Simulation summary

Formula  Symmetry  Case  Method  Remark  Result
the gas-phase ion-pair formation e⁻ + HfCl3(OAc) → HfCl3⁺ + OAc⁻ + e⁻  -  -  PBE0-D3(BJ)//ωB97X-D3(BJ)  not checked against measurements  Eth (thermochemical, 0 K) 10.19 eV
gas-phase reaction SiCpCl3 → SiCpCl2 + Cl  -  -  PBE0-D3(BJ)  -  interatomic distance from silicon to the chlorine atom of the leaving ligand in the reactant 2.041 Å; total Wiberg-Mayer bond order to the leaving ligand 0.89; relaxed force constant of the breaking bond 283 N/m; net Bader charge on the leaving group in the reactant -0.76 e; electronic bond dissociation energy without fragment relaxation 461 kJ/mol
layered hexagonal GaN alloyed with Zn and Nb (33.3% and 16.7% of the cation sublattice, respectively), flat layers imposed  -  fully relaxed, single Ga24Zn16Nb8N48 SQS  r2SCAN+rVV10  not checked against measurements  energy difference from the wurtzite phase, E − E_wurtzite 211.2 meV per formula unit
dissociation of adsorbed SiH2F2 into SiH2F* and F* on Si-terminated C54 TiSi2(111)  -  -  harmonic transition-state theory on optB88-vdW//rev-vdW-DF2  the same calculation in rev-vdW-DF2 missed its lab check on barriers  lg(k_fwd/s⁻¹) at 200 °C 3.6; lg(k_fwd/s⁻¹) at 300 °C 5.1; lg(k_fwd/s⁻¹) at 400 °C 6.1; log10 kb (s⁻¹ per site, unit coverages) at 300 °C 6.8; log10 of the reactive uptake coefficient per gas-surface collision at T = 300 °C -8.1
fluorinated α-Al2O3(0001), θ(F) = 15.3 nm⁻²  -  reaction AlH2* + F* → Al vacancy + AlH2F(g) at a top Al atom (originally bonded to 3 O and 3 F), surface unit cell of 1.37 nm²  r2SCAN+rVV10  not checked against measurements  desorption energy (E_des) of the etch product 3.91 eV
titanium-deficient F-doped rutile TiO2 (4 O-site F and 1 Ti vacancy in 8 f.u.)  -  most stable configuration found, cell and ions fully relaxed, C2/m symmetry  GGA-PBEsol  not checked against measurements  calculated band gap Eg 2.19 eV
HN(CH3)2 adsorbed on Ru(0001)  -  -  RPBE//rev-vdW-DF2  the same calculation in rev-vdW-DF2 missed its lab check  adsorption energy, with more negative values meaning stronger binding -0.43 eV; formation energy (gas-phase references: CH4, NH3, H2) 1.76 eV
[RuF(OH)2(H2O)3]⁺(aq)  -  triplet state, octahedral geometry  B3LYP-D4/C-PCM with no outer waters  -  max. harmonic vib. freq. 3792 1/cm
amorphous In-Ga-Zn oxide (In:Ga:Zn = 10:1:1)  -  In atom (bonded to 5 O; 3.96 Å from the defect) at an O vacancy holding one H (charge +1; as H on metal; the missing O was bonded to 3 In; nearest metals In at 2.0 Å, In at 2.3 Å, In at 2.4 Å, In at 3.1 Å and In at 3.6 Å)  HSE06 on r2SCAN geometries  such values missed their lab check, which had only other elements; a learned potential made the glass  ¹¹⁵In C_Q 107 MHz
cubic TaN (tantalum nitride)  Fm-3m  randomly placed Si atoms on Ta sites, concentration 12% on the tantalum sublattice, 5.8 per 100 sites overall  GGA-PBEsol  the perfect host distorts too; many defects may have changed form on relaxing  mass per unit volume 14.2 g/cm^3; relative volume difference from the pristine crystal with the same number of sites (uncertain by 0.5 percentage points or more) -1.3 %
fcc Ag  -  r²SCAN geometry  PBEsol + Boltzmann transport with a constant mean free path  the same calculation in r2SCAN missed its lab check  apparent carrier conc. n_Hall at 295 K (from magnitude of avg. RH) 9.32 ×10²² cm⁻³; Hall mobility per nm of mean free path at 295 K 0.784 cm²/(V s)
4H-SiC  P6_3mc  vacancy–vacancy complex (V_C–V_C), C_h–C_k site pair, M(q = +3) = 1 μ_B, M(q = +2) = 0 μ_B  HSE  the pair isn't bound at some charges; one vibration describes it poorly; such values missed their lab check  Huang–Rhys factor in charge state +3, starting from the geometry of charge state +2 24; ħΩ (charge +3, +3/+2 configuration coordinate) 23 meV; Huang–Rhys factor in charge state +2, starting from the geometry of charge state +3 13; ħΩ (charge +2, +3/+2 configuration coordinate) 42 meV
an extra La atom in amorphous SiOCN with 11% H  -  charge 0, mean over cells' lowest sites  r²SCAN  this method missed its lab check; the glass is a bond-switching model; charge or spin leaves the guest in some cells  distance between La and the closest atom 2.25 Å
CHNH2 adsorbed on Hf/N-terminated HfN(100)  -  -  r2SCAN+rVV10//rev-vdW-DF2  the same calculation in rev-vdW-DF2 missed its lab check  formation energy (gas-phase references: CH4, NH3, H2) 1.48 eV
tetragonal intermetallic RhPb2  I4/mcm  r²SCAN geometry  LAK + Boltzmann transport with a constant relaxation time  the same calculation in r2SCAN missed its lab check on Hall coefficients for a constant mean free path; the mean Hall coefficient's sign depends on the scattering that is assumed  ordinary low-field Hall coefficient RH for B ∥ a at 295 K (negative for electrons) 2.91 ×10⁻¹⁰ m³/C; normal Hall coefficient at 295 K in a weak magnetic field parallel to c (negative for n-type conduction) -1.28 ×10⁻¹⁰ m³/C; low-field ordinary Hall constant at 295 K, averaged over field directions (positive if hole-like) 1.51 ×10⁻¹⁰ m³/C
adlayer of ScCp on Sc/Si-terminated ScSi(010) (axes c < a < b)  -  1.16 nm² surface supercell  RPBE//rev-vdW-DF2  not checked against measurements; at best metastable in rev-vdW-DF2  average formation energy per adsorbate at a coverage of 5.2 nm⁻², relative to bulk Sc and gas-phase CH4 and H2 6.22 eV